Calculated properties

RPBE run on C_i at the asymmetric 22° GB (10 -9 -1 7)/(5 -11 6 7), hcp Ru, MLFF-screened site, rank 96 out of 101 counting from the most stable, areal solute concentration 0.84 atoms/nm² (remark: not checked against measurements) finished: segregation energy E_seg, referenced to the lowest-energy site in bulk Ru (negative means segregation is favorable) = 0.48 eV